First-principles data

Task: estimate the r2SCANh result for CaAlTaO5 (C2/c).
Answer: calculated band gap 5.39 eV

Q: What does HSEsol give for Ag2PdBr6 (I4/m, #87)?
A: The calculated least direct gap is 1.36 eV, the density is 5.53 g/cm³ and the energy above competing phases is 45 meV/atom.

Task: estimate the HSE06 hybrid DFT result for Hg3Br5Cl (Cmc21, #36).
Answer: calculated band gap 3.39 eV

Q: What does r2SCAN meta-GGA give for RuZnGe (Fdd2, #43)?
A: The volume is 13.8 Å³/atom.

Q: What does r2SCAN meta-GGA give for ScHfIr6B2 (P4/mmm, #123)?
A: The magnetic moment is 0.00 μB/atom.

Q: What does r2SCAN meta-GGA give for GdMg2Rh5B2 (Cmmm, #65)?
A: The largest atomic moment is 7.01 μB, the magnetisation is 0.60 T, the size of the spin polarisation at Fermi level is 3 % and the lead of parallel spins over the best other order is 1 meV per magnetic atom.

Q: What does r2SCAN+U give for CsFe2O4 (P-1)?
A: The formation energy is -1.56 eV/atom.

Q: What does DFT (PBE) give for LaB4 (P4/mbm, #127)?
A: The density is 5.41 g/cm³, the energy above competing phases is -32 meV/atom, the cohesive energy is 6.41 eV/atom and the states at Fermi level is 0.12 per eV per atom.
Experimentally, it has a density of 5.392 g/cm³ (X-ray density).